Calculated properties

At the DFT-HSE06 level, a lithium–gold defect pair (Li_i–Au_Si) in diamond cubic elemental silicon (charge -1, spin 1/2, about C1 symmetry, nucleus: Si with 4 Si at 2.35 to 2.37 Å, 5.88 Å from the atom with the most spin) shows a Voronoi spin population of the atom of 0.032 electrons, a s contribution to the site's PAW-sphere spin magnetisation of 0.003 electrons, a p-orbital spin population in the atom's PAW sphere of 0.010 electrons and a d-projected spin magnetization within the atom's PAW sphere of 0.002 electrons.